Simulation summary

formula  space group  system  method  remark  result
Si-substituted perovskite BaTiO3 (1 Si on Ti sites per 8 formula units)  -  stress-free, space group Cm, pseudocubic axes a ≤ b ≤ c, single domain at 0 K and fixed strain  r2SCAN+rVV10 with PBEsol's Born charges and ε∞  this method missed its lab check; functionals give different forms of the perovskite cell; functionals disagree on how polar it is; the cell is polar, so this may be a frozen ferroelectric's response  dielectric constant along c between fields of ±1 MV/cm 25.3; induced polarization at 1 MV/cm in the stiffer direction along the c axis 2.05 μC/cm²; Wst at 1 MV/cm (along c, stiffer sense) 1.01 J/cm³; polarization change ΔP from 0 to 1 MV/cm along the softer of the ±c directions 2.25 μC/cm²; stored energy density at 1 MV/cm along c (softer field polarity) 1.15 J/cm³
α-cristobalite SiO2(101) with a single-silanol density of 4.9 nm⁻²  -  band of the rock of CH3 bonded to C (mixed with the Hf-O stretch of O bonded to C and Hf; the 3rd highest in wavenumber of 3 such; one mode per cell) at the reacting site after the step O-HfCl3* + iPrOH → O-HfCl2(OiPr)* + HCl (earlier: HfCl4 binds at O-H and loses Cl as HCl), 1.6 nm² supercell  PBEsol  not checked against measurements; another conformer than in r2SCAN+rVV10; the product may have lower forms  IIR per cell (E ⊥ surface) 6.7 km/mol
monoclinic hafnia  -  F_O–Lu_Hf center, charge +1, spin 1/2, on the O site with 3 Hf at a mean 2.08 Å, about C1 symmetry, nucleus: Hf with 7 O at 2.06 to 2.18 Å, 2.13 Å from the atom with the most spin  PBEsol on HSE06 geometries  -  Voronoi atomic spin population ρ -0.012 electrons
near-interface Si dangling bond (back-bonds: 2 Si, 1 O) + H, Al2O3/SiO2/Si(001)  -  depth 0.6 Å in the Si, upper (001) face against SiO2, interface 1  HSE06  one site in one model  net spin magnetic moment in charge state 0 0.00 μ_B
cuprite copper(I) oxide  -  Zn_Cu–Vac_O center, net charge -1 e  r2SCAN  such values missed their lab check, which had only other elements  initial-state Cu 2p BE shift vs. the perfect crystal (avg. of 2 atoms, 3.3 Å from defect center) -0.34 eV; Cu 2p binding energy shift relative to defect-free bulk in the initial-state approximation (single atom 3.8 Å from the defect centre) -0.46 eV; initial-state Cu 2p BE shift vs. the perfect crystal (avg. of 2 atoms, 3.9 Å from defect center) -0.44 eV; initial-state Cu 2p core-level binding-energy shift relative to the perfect crystal (single atom 4.2 Å from the defect center, lower value of the 2 inequivalent sites at that distance) -0.67 eV; Cu 2p BE(defective) − BE(pristine), initial state only, single atom, higher-valued of 2 kinds of site at 4.2 Å from the defect centre -0.50 eV
amorphous In-Ga-Zn oxide (In:Ga:Zn = 10:1:1)  -  O atom (bonded to 3 In and 1 Ga; 3.45 Å from the defect) at an O vacancy with one H 2.1 Å away (charge -1; as H on metal; the missing O was bonded to 3 In and 1 Zn; the metals nearest to the vacant site are In at 1.6 Å, In at 1.8 Å, Zn at 2.4 Å, In at 2.8 Å and In at 3.5 Å)  r2SCAN  not checked against measurements; a learned potential made the glass; it may ionize in a larger cell; metals trap two of the electrons, and in HSE06 such forms are almost never as stable as charge +1; without the cell's charged background, about 0.2 eV higher per unit of positive charge; with the core hole its sign may differ  initial-state O 1s core-level binding energy shift relative to the O average in the defect-free film 0.15 eV; initial-state O 1s core-level binding energy shift relative to the same atom in the defect-free structure -0.16 eV
all-amorphous HfO2-on-InGaZn4O7 stack  -  O atom (bonded to 3 Hf at 2.02 to 2.38 Å and 1 Zn at 2.04 Å; 1.4 Å from the defect's centre; 3.5 Å into the amorphous HfO2 from the interface) at an O vacancy (charge +2; 3.1 Å into the amorphous HfO2 from the interface) in a stack  PBEsol ΔSCF on HSE06 geometries  atoms' shifts narrowly missed their lab check; one small model of the interface; includes a wider rearrangement of the stack  ΔBE (O 1s, same atom, with defect minus without) 0.78 eV; O 1s chemical shift due to initial-state effects, relative to the same atom in the defect-free system 0.83 eV; final-state contribution to the O 1s core-level shift relative to the same atom without the defect -0.05 eV
non-crystalline In-Zn oxide of metal composition In:Zn = 1:5  -  O atom (neighbours Zn at 1.90 Å (which has 3 O), Zn at 1.92 Å (4 O), Zn at 2.01 Å (4 O), Zn at 2.04 Å (4 O); 2.4 Å from the defect) at an O vacancy (charge +2; the missing O was bonded to 4 Zn; nearest metals Zn at 1.9 Å, Zn at 2.3 Å, Zn at 2.3 Å, Zn at 2.6 Å and Zn at 3.1 Å), spectral broadening 1 eV, measured ZnO peak used as the energy calibration standard  r2SCAN with half a core hole  not checked against measurements; a learned potential made the glass  peak absorption cross section at the oxygen K edge (1st peak out of 3) 1.04 Mb; σ_abs at O K-edge peak 2 of 3 0.88 Mb; absolute height of the 3rd of 3 oxygen K-edge absorption peaks 0.74 Mb
c-boron nitride  -  Mg_B–Vac_N center, charge -1, spin 1/2, about Cs symmetry, nucleus: B with 3 N at 1.52 to 1.61 Å, 2.75 Å from the atom with the most spin, mean of 2 alike  HSE06  in a test radical the isotropic part was over 25% off the all-electron value  principal ¹¹B hyperfine coupling constant of smallest magnitude 41.0 MHz; intermediate-magnitude principal value of the ¹¹B hyperfine tensor 42.0 MHz; largest-magnitude principal value of the ¹¹B hyperfine tensor 59.0 MHz; core spin-polarisation contribution to the ¹¹B Fermi contact term -5.66 MHz
the second intermediate in the aqueous cleavage of the Si-Ge bond of SiH2(GeH3)-GeH3 (a cluster model of SiGe) by HF2⁻  -  4 further explicit waters, etchant at 1 mol/L, associative path; at this point: with the bond broken and a new group on the center  B3LYP-D4/C-PCM  -  Si–Ge(leaving group) distance 3.552 Å; silicon–fluorine distance in the new bond 1.679 Å; ∠(new ligand–central atom–leaving group) 161 °
wurtzite aluminum nitride  P6_3mc  Ge_Al–Ge_Al center, charge -1, spin 1/2, about Cs symmetry, nucleus: N with 3 Al at 1.87 to 1.91 Å and 1 Ge at 2.01 Å, 2.01 Å from the atom with the most spin, mean of 2 alike  HSE06  this charge is never the stable one  ¹⁴N isotropic hyperfine coupling constant 63.3 MHz; dipolar hyperfine coupling T of ¹⁴N (A∥ = A_iso + 2T) 4.64 MHz; e²Qq/h (¹⁴N) 1.38 MHz; η 0.14; Voronoi atomic spin population ρ 0.113 electrons; local s-channel spin population (PAW-sphere projection) 0.021 electrons
wurtzite gallium(III) nitride  -  Fe_Ga–O_N center, charge 0, spin 2, about Cs symmetry, nucleus: Ga with 4 N at 1.90 to 1.96 Å, 3.28 Å from the atom with the most spin  HSE06  the isotropic part lacks core polarization  gallium-69 contact hyperfine constant -3.62 MHz; ⁶⁹Ga anisotropic hyperfine parameter b (A∥ = a + 2b) 0.51 MHz
HZO  Pc  Ta_Hf–Y_Zr center, polar orthorhombic phase, Hf and Zr in alternate (001) planes, charge +1, spin 1/2, about C1 symmetry, nucleus: Ta with 7 O at 1.92 to 2.26 Å, part of the defect, 4.84 Å from the atom with the most spin  DD-PBE0 on HSE06 geometries  transition-metal guests' couplings missed their lab check; a lower, rearranged state exists; the PAW potential made test molecules' isotropic parts too large; the isotropic part lacks core polarization  A_iso(¹⁸¹Ta) 0.33 MHz
monoclinic ZrO2  P21/c  F on O's site next to interstitial F, charge -1, spin 1/2, on the O site with 3 Zr at a mean 2.09 Å, about C1 symmetry, nucleus: Zr with 7 O at 2.07 to 2.32 Å, 3.37 Å from the atom with the most spin  PBEsol on HSE06 geometries  hardly checked against measurements for such a metal; the orbital term is left out, and may be large; the isotropic part lacks core polarization  ⁹¹Zr anisotropic hyperfine coupling constant b (A∥ = a + 2b) 3.11 MHz
amorphous In-Ga-Zn oxide (In:Ga:Zn = 1:4:1)  -  O atom (of a hydroxyl; neighbours Zn at 1.90 Å (which has 4 O), Zn at 1.95 Å (4 O), Ga at 2.26 Å (5 O); H at 1.005 Å; 1.01 Å from the defect) at interstitial H (charge +1; as a hydroxyl; nearest metals Ga at 2.3 Å, Zn at 2.4 Å, Zn at 2.4 Å, Ga at 2.7 Å and Ga at 3.0 Å)  r2SCAN  such values missed their lab check; a learned potential made the glass  ¹⁷O quadrupole coupling C_Q (eQV_zz/h) -4.08 MHz; quadrupole asymmetry parameter η 0.54
non-crystalline In-Zn oxide of metal composition In:Zn = 1:2  -  In atom (bonded to 6 O; 2.74 Å from the defect) at interstitial H (charge +1; as a hydroxyl; nearest metals Zn at 2.2 Å, In at 2.5 Å, In at 2.7 Å, Zn at 2.8 Å and Zn at 2.9 Å)  r2SCAN  such values missed their lab check, which had only other elements; a learned potential made the glass  ¹¹⁵In nuclear quadrupole coupling constant (C_Q) -289 MHz; quadrupole asymmetry parameter η 0.81
diamond cubic Si  Fd-3m  Sn on Si's site next to interstitial Ni, charge +1, spin 1/2, about Cs symmetry, nucleus: Si with 1 Ni at 2.26 Å and 4 Si at 2.34 to 2.47 Å, 2.26 Å from the atom with the most spin  HSE06  sensitive to the k-mesh  Voronoi atomic spin population ρ 0.080 electrons; local s-channel spin population (PAW-sphere projection) 0.002 electrons; p-orbital spin population in the atom's PAW sphere 0.036 electrons; d-projected spin magnetization within the atom's PAW sphere -0.002 electrons
hydroxylated α-Al2O3(0001), with 15.3 bridging OH per nm²  -  reaction OH* + N2H4 → NHNH2* + H2O (surface group's replacement), 1.37 nm² cell  HSE06-D3(BJ)//r2SCAN+rVV10  not checked against measurements  reactant adsorption energy (negative if bound) -0.67 eV; E(separated products) − E(separated reactants) at the best site found 0.61 eV
amorphous mixed oxide of indium, gallium and zinc in the atomic proportions 3:2:1  -  In atom (neighbours O at 2.08, 2.12, 2.13, 2.33 and 2.38 Å; H at 1.93 Å; nearest metal In at 3.12 Å; 1.93 Å from the defect) at an O vacancy holding one H (charge +1; as H on metal; the missing O was bonded to 3 In and 1 Ga; nearest metals In at 2.1 Å, In at 2.3 Å, In at 2.3 Å, Ga at 2.4 Å and Ga at 3.7 Å)  r2SCAN  such values missed their lab check, which had only other elements; a learned potential made the glass  ¹¹⁵In nuclear quadrupole coupling constant (C_Q) 337 MHz; quadrupole asymmetry parameter η 0.37
adsorbed Mg monomer on ML 1T-SnS2  -  -  rev-vdW-DF2  the same calculation in r2SCAN+rVV10 missed its lab check on metal adatoms  energy change on adsorbing an isolated atom on the surface (negative if bound) -2.220 eV
polar orthorhombic (Pca21) HfO2 with Sr on 3.12% of the cation sites and W on 3.12% of the cation sites  -  stress-free, one quasi-random Hf30SrWO64 cell, uniform polarization reversal with oxygen crossing the cation planes, through Pbcm  r2SCAN+rVV10  not checked against measurements  ΔEsw (switching barrier) 158.3 meV per formula unit; energy of the switched state relative to the initial state, with the dopant sites unchanged 1.1 meV per formula unit; Ps = ΔP/2 along the c axis 68.3 μC/cm²
amorphous In-Ga oxide (In:Ga = 1:5)  -  O atom (bonded to 1 In and 2 Ga; 3.70 Å from the defect) at an O vacancy holding two H (charge 0; as two H on metals; the missing O was bonded to 1 In and 2 Ga; nearest metals Ga at 2.0 Å, In at 2.0 Å, Ga at 2.4 Å, Ga at 3.0 Å and Ga at 3.2 Å)  r2SCAN  not checked against measurements; a learned potential made the glass; with the core hole its sign may differ  initial-state O 1s core-level binding energy shift relative to the O average in the defect-free film -0.86 eV; initial-state O 1s core-level binding energy shift relative to the same atom in the defect-free structure -0.45 eV
wurtzite ZnO  P63mc  Cu on Zn's site next to interstitial Zn, in its lowest form at each charge  HSE06  not checked against measurements  relaxation volume at charge +1, Fermi level at the top of the valence band 16.2 Å³; relaxation volume in charge state +1 with the Fermi level at the conduction band minimum 18.8 Å³; gradient of formation energy against tensile biaxial strain, (001) plane, charge +1, p-type limit (EF at VBM) -137 meV/%; strain derivative of the defect formation energy for uniaxial stress along [100] (tensile strain positive), charge state +1, EF at the VBM, minimum over defect orientations -44 meV/%; maximum strain derivative of the defect formation energy over orientations, uniaxial tension along [100], charge state +1, Fermi level at the VBM -28 meV/%
rutile titania  P4_2/mnm  Au_Ti center, charge -3, atom: O with 2 Ti at 1.86 Å and 1 Au at 2.09 Å, 2.1 Å from the defect  HSE06 ΔSCF on r2SCAN geometries  such values missed their lab check  O 1s BE shift vs. pristine crystal 0.20 eV